Computed values

According to optB86b-vdW on r²SCAN geometries, Au migration by the vacancy mechanism in TiB2 (P6/mmm) (on Ti's site, paired with a vacancy of Ti) (remark: not checked against measurements; an upper bound; activation energies built on it missed their lab check) has a migration energy in the (001) plane of 5.17 eV, an upper bound on the 3D migration barrier of 8.70 eV and a highest saddle-point energy for solute jumps, relative to the most stable solute–vacancy pair of 0.77 eV. At the RPBE on r²SCAN geometries level, antimony diffusion via vacancies in AlIr (No. 221) (substitutional on the Al site, paired with V_Al) (remark: not checked against measurements; an upper bound; activation energies built on it missed their lab check) shows a migration barrier in all three dimensions of 1.90 eV and a highest saddle-point energy for solute jumps, relative to the most stable solute–vacancy pair of 1.55 eV. At the RPBE on r²SCAN geometries level, V migration by the vacancy mechanism in Ni2Al3 (P-3m1) (on Ni's site, paired with a vacancy of Ni) (remark: not checked against measurements; an upper bound; activation energies built on it missed their lab check) shows a migration energy in the (001) plane of 2.26 eV, an upper bound on the 3D migration barrier of 3.00 eV and a highest saddle-point energy for solute jumps, relative to the most stable solute–vacancy pair of 1.71 eV. At the HSE06 on r²SCAN geometries level, Ag migration by the interstitial mechanism in Ta4N3 (I4/mmm) (vacancy-ordered rock-salt structure) (remark: not checked against measurements; a hybrid on so coarse a k-mesh is unreliable in a metal) shows a migration energy in the (001) plane of 4.28 eV. According to GGA-PBEsol, migration of the chlorine interstitial in theta-aluminum oxide (No. 12) (path: the lowest for long-range travel along one line, charge +1) (remark: not checked against measurements) has a diffusion energy barrier of 0.06 eV. At the optB86b-vdW on r²SCAN geometries level, migration of the vanadium interstitial in NiSi (nickel monosilicide) (No. 62) (b is the shortest and c the longest lattice vector) (remark: not checked against measurements) shows an Em along [010] of 2.50 eV, an upper estimate of the hopping barrier for two-dimensional migration within the (001) plane of 2.58 eV, an upper bound on the 3D migration barrier of 2.64 eV, a transition-state solution energy of V, highest saddle, vs. elemental bulk V of 4.24 eV, an E_int − E_min, with E_int for the true interstitial and E_min for the lowest-energy form, on a host site of 1.73 eV and a migration barrier for purely interstitial diffusion, without occupying a host lattice site of 0.85 eV. According to PBEsol on r²SCAN geometries, Na migration by the vacancy mechanism in RhSi (Pnma) (on Si's site, paired with a vacancy of Si, axes b < a < c) (remark: not checked against measurements; activation energies built on it missed their lab check) has an Em along [010] of 1.15 eV, an upper bound on the 3D migration barrier of 2.07 eV and a highest saddle-point energy for solute jumps, relative to the most stable solute–vacancy pair of 0.37 eV. According to RPBE on r²SCAN geometries, V_{Zr} migration in ZrC (zirconium carbide) (No. 225) (host-atom diffusion) (remark: not checked against measurements; a lower resting form isn't counted; activation energies built on it missed their lab check) has a migration barrier in all three dimensions of 4.43 eV.